{"compound": "intermetallic Cu2In3Sn", "space_group": "#42", "method": "GGA-PBEsol", "bulk modulus B0 [GPa]": 77}
{"compound": "La8Pt3Te5 (lanthanum platinum telluride)", "space_group": "#166", "method": "r²SCAN", "mean imaginary relative permittivity ε″ due to interband transitions in the 800–2500 nm range": 13.9, "volume-normalized absorption cross-section of a small spherical particle in water, averaged over λ = 700–1350 nm [μm² per μm³]": 13.1, "volume-normalized absorption cross-section of a small spherical particle in water, averaged over λ = 400–700 nm [μm² per μm³]": 8.6}
{"compound": "Cs2SnTe3 (cesium tin telluride)", "space_group": "#2", "system": "temperature: 300", "method": "Boltzmann equation in PET-MAD, on a structure that the potential relaxed and DFT didn't", "proportion of lattice thermal conductivity due to interband phonon tunnelling at 300 K (Boltzmann transport, machine-learned interatomic potential) [%]": 31.88, "MLIP-BTE ratio of four-phonon to total scattering for heat-conducting modes at T = 300 K [%]": 15.3, "phonon mean free path at 50% cumulative lattice thermal conductivity at 300 K (BTE, machine-learning potential) [nm]": 5.2, "lattice thermal conductivity κa at 300 K (Boltzmann transport, ML potential) [W/(m·K)]": 0.34, "lattice thermal conductivity κb at 300 K from BTE calculations with an ML potential [W/(m·K)]": 0.25, "lattice thermal conductivity along the c axis at 300 K (BTE, MLIP) [W/(m·K)]": 0.27}
{"compound": "intermetallic Ca2MgBi2", "space_group": "#6", "method": "HSE", "calculated energy band gap [eV]": 0.4}
{"compound": "MgBe4Se5 (magnesium beryllium selenide)", "space_group": "#82", "method": "DD-r²SCANH with spin-orbit coupling", "Eg^dir − Eg (DD-r2SCANH) [eV]": 0.56}
{"compound": "C12H14BN", "space_group": "#1", "method": "the Bethe-Salpeter equation (on r²SCAN's bands)", "Eb^BSE (lowest singlet exciton) [eV]": 0.980, "energy of the first bright exciton relative to the lowest singlet exciton [meV]": 0.000, "energy of the first non-dark singlet exciton relative to the lowest singlet [meV]": 0.000, "total oscillator strength of the first bright excitonic transition [per nm³]": 0.59, "oscillator strength f of the lowest-energy bright exciton, maximized over light polarization [per nm³]": 1.8, "exciton singlet–triplet splitting [meV]": 1356.2}
{"compound": "beryllium diphosphide", "space_group": "#88", "method": "DD-r²SCANH", "Eg^dir − Eg (DD-r2SCANH) [eV]": 0.23}
{"compound": "KBiTiVO6", "space_group": "#28", "method": "a learned potential, on a structure that the potential relaxed and DFT didn't", "volume after relaxation with a machine-learning interatomic potential instead of DFT [Å3/atom]": 12.45, "energy of formation ΔEf from a machine-learned interatomic potential at the geometry optimized with that potential rather than DFT [eV per atom]": -2.404, "ΔE_MLIP vs. competing phases (MLIP-relaxed, not DFT-relaxed) [meV atom⁻¹]": 22}